Calculated properties

DD-RSH-CAM predicts that CuTlGeS4 (I-4) (same cell size and shape as CuInGeS4) has a calculated smallest direct gap of 1.851 eV.
r2SCAN meta-GGA predicts that K5H4Br (Immm) has a volume of 26.3 Å³/atom.